First-principles data

When an ordered monolayer of the thiol C6HF5S (R-SH → RS* + ½ H2, R = pentafluorophenyl) on bare Cu(100) (3.16 molecules per nm², 2 per cell) is calculated with optB88-vdW on rev-vdW-DF2 geometries (remark: this kind of calculation missed its lab check; without the metal adatoms that real thiolates bind; such changes were mostly too negative; noisy by about 0.05 eV), the work function shift ΔΦ on coating is 0.35 eV.
When an ordered monolayer of the phosphonic acid C10H6F17O3P (R-PO(OH)2 → RPO3H* + H*, R = 1H,1H,2H,2H-perfluorodecyl, H* on a surface anion) on pristine (101̄0) surface of wurtzite ZnO (areal density 2.39 nm⁻², 2-molecule supercell) is calculated with r2SCAN+rVV10 on rev-vdW-DF2 geometries (remark: this kind of calculation missed its lab check; such changes were mostly too negative), the coating-induced vacuum level shift without band bending is 0.28 eV.
When an ordered monolayer of the silanetriol C6H3F5O3Si (O-H* + R-Si(OH)3 → O-Si(OH)2R* + H2O, R = pentafluorophenyl) on hydroxylated α-Al₂O₃(0001) slab with 15.3 bridging OH per nm² of surface (areal density 3.41 nm⁻², 2-molecule supercell) is calculated with optB88-vdW on rev-vdW-DF2 geometries (remark: this kind of calculation missed its lab check; such changes were mostly too negative; the silanes aren't cross-linked), the coating-induced vacuum level shift without band bending is 1.85 eV.
When an ordered monolayer of the carboxylic acid C7H6O2 (R-COOH → RCOO* + ½ H2, R = phenyl) on clean Al(111) (areal density 3.63 nm⁻², 1-molecule supercell) is calculated with r2SCAN+rVV10 on rev-vdW-DF2 geometries (remark: this kind of calculation missed its lab check; such changes were mostly too negative; a thicker slab binds a little more weakly), the work function shift ΔΦ on coating is -1.79 eV.
We ran BEEF-vdW on rev-vdW-DF2 geometries on an ordered monolayer of the alcohol C18H38O (R-OH → RO* + H*, R = octadecyl, H* on a surface anion) on uncoated rutile-phase GeO₂(110) (areal density 2.8 nm⁻², 1-molecule supercell) (remark: this kind of calculation missed its lab check; sensitive to the slab's thickness; such changes were mostly too negative) and found that its coating-induced vacuum level shift without band bending is -1.42 eV.
When an ordered monolayer of the thiol C8H18S (R-SH → RS* + ½ H2, R = octyl) on bare (110) surface of NiAl (areal density 4.33 nm⁻², 1-molecule supercell) is calculated with optB88-vdW on rev-vdW-DF2 geometries (remark: this kind of calculation missed its lab check; such changes were mostly too negative; noisy by about 0.05 eV), the work function shift ΔΦ on coating is -1.27 eV.
We ran BEEF-vdW on rev-vdW-DF2 geometries on an ordered monolayer of the silanetriol C4H12O3Si (O-H* + R-Si(OH)3 → O-Si(OH)2R* + H2O, R = butyl) on 4H-SiC(0001), with one OH on each top Si atom (4.07 molecules per nm², 1 per cell) (remark: this kind of calculation missed its lab check; on the hexagonally stacked one of this polytype's two terraces; such changes were mostly too negative; the silanes aren't cross-linked; the uncoated slab has two close forms, which differ in work function) and found that its coating-induced vacuum level shift without band bending is 0.82 eV.
When an ordered monolayer of the carboxylic acid C13H26O2 (R-COOH → RCOO* + ½ H2, R = dodecyl) on clean Ru(101̄0) (areal density 3.49 nm⁻², 2-molecule supercell) is calculated with optB88-vdW on rev-vdW-DF2 geometries (remark: this kind of calculation missed its lab check; such changes were mostly too negative; noisy by about 0.05 eV), the work function shift ΔΦ on coating is -1.19 eV.
When an ordered monolayer of the phosphonic acid C12H27O3P (R-PO(OH)2 → RPO3H* + ½ H2, R = dodecyl) on clean Re(0001) (areal density 5.08 nm⁻², 1-molecule supercell) is calculated with BEEF-vdW on rev-vdW-DF2 geometries (remark: this kind of calculation missed its lab check; such changes were mostly too negative), the work function shift ΔΦ on coating is -2.58 eV.
When an ordered monolayer of the carboxylic acid C7HF5O2 (R-COOH → RCOO* + ½ H2, R = pentafluorophenyl) on clean Ag(111) (areal density 3.47 nm⁻², 2-molecule supercell) is calculated with r2SCAN+rVV10 on rev-vdW-DF2 geometries (remark: this kind of calculation missed its lab check; such changes were mostly too negative), the work function shift ΔΦ on coating is 1.12 eV.
We ran optB88-vdW on rev-vdW-DF2 geometries on an ordered monolayer of the thiol C6H6S (R-SH → RS* + H*, R = phenyl, H* on a surface anion) on uncoated hexagonal La₂O₃ (0001) (areal density 2.99 nm⁻², 2-molecule supercell) (remark: this kind of calculation missed its lab check; such changes were mostly too negative; includes a rearrangement of the surface) and found that its coating-induced vacuum level shift without band bending is 0.24 eV.
We ran r2SCAN+rVV10 on rev-vdW-DF2 geometries on an ordered monolayer of the alkyne C14H26 (Ge-H* + R-C≡CH → Ge-CH=CHR*, R = dodecyl) on Ge(111) with a full monolayer of atomic H in atop positions (areal density 3.61 nm⁻², 1-molecule supercell) (remark: this kind of calculation missed its lab check; such changes were mostly too negative) and found that its coating-induced vacuum level shift without band bending is -0.87 eV.
When an ordered monolayer of the phosphonic acid C2H7O3P (R-PO(OH)2 → RPO3H* + H*, R = ethyl, H* on a surface anion) on bare rutile TiO2(110) (5.23 molecules per nm², 2 per cell) is calculated with rev-vdW-DF2 (remark: this kind of calculation missed its lab check; sensitive to the slab's thickness; such changes were mostly too negative; not every molecule is bonded to the surface; a proton has passed between the heads, so the equation gives their average form), the coating-induced vacuum level shift without band bending is -0.92 eV.
When an ordered monolayer of the phosphonic acid C6H2F5O3P (R-PO(OH)2 → RPO3H* + H*, R = pentafluorophenyl, H* on a surface anion) on bare (101̄0) surface of GaN (areal density 2.43 nm⁻², 2-molecule supercell) is calculated with rev-vdW-DF2 (remark: this kind of calculation missed its lab check; such changes were mostly too negative; protons moved, so the layer isn't quite the equation's product), the coating-induced vacuum level shift without band bending is 1.76 eV.
We ran optB88-vdW on rev-vdW-DF2 geometries on an ordered monolayer of the aminosilane C11H19NSi (O-H* + R-SiMe2(NMe2) → O-SiMe2R* + HNMe2, R = benzyl) on β-Si3N4(0001) with 6.0 OH and 6.0 NH per nm² (2 molecules per nm², 1 per cell) (remark: this kind of calculation missed its lab check; such changes were mostly too negative) and found that its coating-induced vacuum level shift without band bending is -0.95 eV.
When an ordered monolayer of the phosphonic acid C12H27O3P (R-PO(OH)2 → RPO3H* + H*, R = dodecyl, H* on a surface anion) on bare (101̄0) surface of AlN (areal density 2.59 nm⁻², 2-molecule supercell) is calculated with r2SCAN+rVV10 on rev-vdW-DF2 geometries (remark: this kind of calculation missed its lab check; such changes were mostly too negative; protons moved, so the layer isn't quite the equation's product), the coating-induced vacuum level shift without band bending is 1.23 eV.
When an ordered monolayer of the amine C6H7N (R-NH2 → RNH2*, R = phenyl) on clean Ta(110) (areal density 4.35 nm⁻², 2-molecule supercell) is calculated with rev-vdW-DF2 (remark: this kind of calculation missed its lab check; such changes were mostly too negative; not every molecule is bonded to the surface; a ring has leant over, and binds through its carbons), the work function shift ΔΦ on coating is -1.74 eV.
We ran r2SCAN+rVV10 on rev-vdW-DF2 geometries on an ordered monolayer of the sulfonic acid C8H18O3S (R-SO3H → RSO3* + H*, R = octyl, H* on a surface anion) on bare tetragonal SrTiO3(001), TiO2-ended (areal density 4.95 nm⁻², 3-molecule supercell) (remark: this kind of calculation missed its lab check; such changes were mostly too negative) and found that its coating-induced vacuum level shift without band bending is -0.22 eV.
We ran optB88-vdW on rev-vdW-DF2 geometries on an ordered monolayer of the carboxylic acid C19H38O2 (R-COOH → RCOO* + H*, R = octadecyl, H* on a surface anion) on uncoated rutile-phase SnO₂(110) (areal density 2.33 nm⁻², 1-molecule supercell) (remark: this kind of calculation missed its lab check; sensitive to the slab's thickness; such changes were mostly too negative) and found that its coating-induced vacuum level shift without band bending is -1.92 eV.
When an ordered monolayer of the thiol C11H24OS (R-SH → RS* + ½ H2, R = 11-hydroxyundecyl) on bare Ni(111) (4.81 molecules per nm², 1 per cell) is calculated with BEEF-vdW on rev-vdW-DF2 geometries (remark: this kind of calculation missed its lab check; such changes were mostly too negative), the work function shift ΔΦ on coating is -2.44 eV.
We ran optB88-vdW on rev-vdW-DF2 geometries on an ordered monolayer of the phosphonic acid C4H11O3P (R-PO(OH)2 → RPO3* + H2, R = butyl) on bare Rh(111) (4.02 molecules per nm², 1 per cell) (remark: this kind of calculation missed its lab check; such changes were mostly too negative; noisy by about 0.05 eV) and found that its work function shift ΔΦ on coating is -0.98 eV.
When an ordered monolayer of the carboxylic acid C13H26O2 (R-COOH → RCOO* + H*, R = dodecyl, H* on a surface anion) on bare monoclinic ZrO2(001) (2.48 molecules per nm², 2 per cell) is calculated with rev-vdW-DF2 (remark: this kind of calculation missed its lab check; such changes were mostly too negative; the surface may rebuild to a lower form; includes a rearrangement of the surface), the coating-induced vacuum level shift without band bending is -1.23 eV.
When an ordered monolayer of the amine C10H6F17N (R-NH2 → RNH2*, R = 1H,1H,2H,2H-perfluorodecyl) on bare (100) surface of MgO (areal density 2.84 nm⁻², 1-molecule supercell) is calculated with optB88-vdW on rev-vdW-DF2 geometries (remark: this kind of calculation missed its lab check; such changes were mostly too negative), the coating-induced vacuum level shift without band bending is -0.53 eV.
We ran optB88-vdW on rev-vdW-DF2 geometries on an ordered monolayer of the thiol C6H6S (R-SH → RS* + ½ H2, R = phenyl) on bare (110) surface of RuAl (areal density 3.19 nm⁻², 2-molecule supercell) (remark: this kind of calculation missed its lab check; r2SCAN+rVV10's magnetism here may be an artefact; such changes were mostly too negative; noisy by about 0.05 eV; a ring has leant over, and binds through its carbons) and found that its work function shift ΔΦ on coating is -1.23 eV.